Simulation summary

At the rev-vdW-DF2 level, a (0 1 0)-oriented Ge2 Ni1 Pd1 surface in P2_1/m (7.0 Å film) shows a WF of 4.7 eV.
According to DFT (PBEsol), a (1 1 0)-oriented MoSi2-type TaNi2 surface (4.5 Å film) has a WF of 4.3 eV.
At the DFT-LDA level, a (001) thin film of Ni1 Zr1 (about 8 Å thick, with Si for the outermost Ni) shows a WF of 4.1 eV.
According to DFT (PBEsol), a (1 0 0)-oriented C1 N1 Nb2 surface in Imm2 (6.0 Å film) has a WF of 4.0 eV.
According to DFT (PBE), a (0001)-oriented Mo2 Nb1 surface in P-3m1 (5.6 Å film) has a WF of 3.8 eV.
According to DFT (PBE), a (010) thin film of iron diantimonide (about 10 Å thick, with Sn for the outermost Sb) has a WF of 4.1 eV.
According to r2SCAN meta-GGA, a (1 0 0)-oriented Co2 Hf1 Si2 surface in I4/mmm (9.3 Å film) has a WF of 4.6 eV.
According to DFT (PBEsol), a (1 0 0)-oriented In1 Ni2 Sb1 surface in Pmn2_1 (7.6 Å film) has a WF of 4.5 eV.
According to DFT (PBEsol), a (0 1 0)-oriented As1 Nb1 P1 Ta1 surface in Imm2 (8.5 Å film) has a WF of 4.7 eV.
At the PBE+D3(BJ) level, a two-dimensional structure of Re1 S1 Se1 in R3m (5 layers) (remark: doubtful) shows a WF of 4.2 eV.
At the DFT (PBEsol) level, a (11-20)-oriented dimolybdenum nitride surface in R-3m (5.8 Å film) shows a WF of 4.1 eV. In experiments on Mo2N (phase not stated), the work function is 5.33 eV.
At the DFT-LDA level, a (110) film of Au5Ag (about 8 Å thick ({210} on the underlying cubic axes), with Pt for the outermost Au) shows a WF of 5.6 eV.